{"compound": "RuTiBiO6(0001)", "space_group": "#149", "method": "r2SCAN+rVV10", "E_vac − E_CBM (semilocal DFT) [eV]": 4.14, "semilocal ionization energy [eV]": 4.79}
{"compound": "KFeSi3O8", "space_group": "P3", "method": "r2SCAN+U", "formation enthalpy [eV per atom]": -2.73}
{"compound": "Mg2Rb3Cl7", "space_group": "#139", "method": "r2SCAN+rVV10", "shear modulus μ [GPa]": 14, "Young's modulus [GPa]": 36}
{"compound": "Si9O2N6", "space_group": "P21", "method": "r²SCAN", "atomic volume [Å³/atom]": 13.8}
{"compound": "Y3Ge8(013)", "space_group": "#71", "method": "r²SCAN", "work function Φ [eV]": 4.47}
{"compound": "Ni18SiSb17", "space_group": "#189", "method": "r²SCAN", "calculated VBM–CBM gap [eV]": 0.00}
{"compound": "CoTiP(101)", "space_group": "#62", "system": "without spin polarization", "method": "r²SCAN", "work function Φ [eV]": 3.82}
{"compound": "AlNbP4O14", "space_group": "#4", "method": "r²SCAN", "atomic volume [Å³/atom]": 13.3}
{"compound": "In2(CO3)3", "space_group": "R32", "method": "r²SCAN", "ρ [g cm⁻³]": 4.18, "cohesive energy of the solid [eV per atom]": 5.31}
{"compound": "GaLi8(110)", "space_group": "#139", "method": "r²SCAN", "surface energy γ [J m⁻²]": 0.50}
{"compound": "thallium arsenic selenide (Tl3AsSe3)", "space_group": "#160", "method": "r2SCAN+rVV10", "calculated VBM–CBM gap [eV]": 1.04, "experimental value": "band gap = 1.3 eV"}
{"compound": "La6AsS5", "space_group": "#12", "method": "GGA-PBEsol", "calculated VBM–CBM gap [eV]": 0.00}
{"compound": "Cu5NiMn6O16", "space_group": "C2221", "method": "r2SCAN+U", "largest atom-resolved magnetic moment [Bohr magnetons]": 3.01, "magnetisation μ0M [T]": 0.61, "abs(P(EF)) [%]": 100, "energy change from FM to the most stable non-FM ordering [meV per magnetic atom]": -10}
{"compound": "Ru4HfBa6CsO18", "space_group": "#164", "method": "r2SCAN+rVV10", "atomic volume [Å³/atom]": 15.9}
{"compound": "Ga5O6N", "space_group": "#12", "method": "G0W0 with the Bethe-Salpeter equation (from r2SCAN)", "calculated optical gap E_opt from G_0W_0 plus the Bethe-Salpeter equation [eV]": 4.07, "lowest zero-momentum exciton energy EX (G0W0/BSE) [eV]": 4.10, "calculated excitonic binding energy entering the optical bandgap [eV]": 0.21}
{"compound": "Al16Co7CaO32", "space_group": "#215", "method": "r2SCAN+U", "ρ [g cm⁻³]": 4.28, "E_compound − E_competing phases [meV/atom]": 20}